formula; symmetry; case; method; remark; result
hydroxylated monoclinic ZrO₂(001), with 7.5 bridging OH per nm², after replacing 7.5 OH per nm² by Cl; -; removal of one surface atom as ZrCl4(g), periodic surface cell, 1.07 nm² in area; RPBE//r²SCAN+rVV10; "not checked against measurements; an upper bound"; E_rem, lowest value among the sites found, any ligands sourced from the surface -1.27 eV
S on Si's site near the interface of pseudomorphic Si0.75Ge0.25 on Si(001); -; 2.1 Å into the Si₀.₇₅Ge₀.₂₅ from interface 1, site bonded to 4 Si; HSE06; "one site in one model; this method missed its lab check"; "thermodynamic charge transition level ε(+2/+1) referenced to the Si₀.₇₅Ge₀.₂₅ valence band maximum 0.25 eV; EC − Et (+2/+1, Si₀.₇₅Ge₀.₂₅) 0.66 eV; trap energy ET − EV for the +2/+1 transition, referenced to the Si valence band 0.51 eV; (+2/+1) charge transition level below the CBM of Si 0.61 eV; thermodynamic charge transition level ε(+1/0) referenced to the Si₀.₇₅Ge₀.₂₅ valence band maximum 0.69 eV; EC − Et (+1/0, Si₀.₇₅Ge₀.₂₅) 0.22 eV"
rutile SnO2; P42/mnm; Se on O's site, neutral, Se relaxed off the site, 1e20 defects/cm³, 300 K, relaxation-time approximation; r²SCAN + T-matrix and Boltzmann transport; this method missed its lab check; "upper cutoff frequency for 50% of the cumulative phonon thermal conductivity 2.5 THz; phonon MFP at 50% thermal conductivity accumulation 73 nm"
bare Al(111) slab; -; "surface Al atom (bonded to 7 Al, and to Cl and Ti of the adsorbate; 0.2 Å above the adsorbate-free surface's top heavy atom) beside the adsorbed product of the step TiCl4 → TiCl3* + Cl*, 0.91 nm⁻² coverage"; r²SCAN+rVV10; the product may have lower forms; "shortest Al–Al bond length 2.79 Å; longest Al-Al bond distance 3.00 Å; aluminum–chlorine bond distance to the adsorbate 2.55 Å; aluminum–titanium bond distance to the adsorbate 3.02 Å"
CH₃C adsorbed on RuAl(110) exposing both Al and Ru atoms; -; -; rev-vdW-DF2; -; "q_Bader(ads) -0.59 e; work function change upon adsorption at one adsorbate per 1.01 nm² -0.38 eV; maximum harmonic vibrational wavenumber of the adsorbate 2984 cm⁻¹"
the reaction Ir(EtCp)(CO)2* → Ir(CO)2* + (EtCp)* on Ir(111) precovered with 5.6 CO per nm²; -; 1.61 nm² cell; harmonic transition-state theory on RPBE//rev-vdW-DF2; "any barrier to entering the layer is left out; may be too fast, as any rise to the separated fragments isn't counted"; log10(reaction probability per collision from the gas) at 300 °C, site blocking by the layer ignored -14.8
SnS₂; P3̄m1, no. 164; 1T polytype, uniaxial tension along [0001], all other stress components relaxed; r²SCAN+rVV10; -; "lateral strain ε_lat normal to the plane containing the load axis and [21̄1̄0] at 1% longitudinal tensile strain -0.1 %; lateral strain ε_lat normal to the plane containing the load axis and [21̄1̄0] at 2.5% longitudinal tensile strain -0.1 %; lateral strain ε_lat normal to the plane containing the load axis and [21̄1̄0] at 5% longitudinal tensile strain -0.2 %; lateral strain ε_lat normal to the plane containing the load axis and [21̄1̄0] at 7.5% longitudinal tensile strain -0.3 %; lateral strain ε_lat normal to the plane containing the load axis and [21̄1̄0] at 8.8% longitudinal tensile strain -0.3 %; lateral strain ε_lat normal to the plane containing the load axis and [21̄1̄0] at 9.4% longitudinal tensile strain -0.3 %"
the reaction Rh(MeCp)(chd)* → Rh(MeCp)* + chd* on Rh(111) precovered with 10.2 H per nm²; -; 1.57 nm² cell, chd: 1,3-cyclohexadiene; r²SCAN+rVV10//rev-vdW-DF2; "the same calculation in rev-vdW-DF2 missed its lab check on clean surfaces' barriers; any barrier to entering the layer is left out; the saddle is mainly another motion than the bond's breaking; the slab's lower magnetic state isn't used"; apparent activation barrier, referenced to the gas-phase reactant -0.07 eV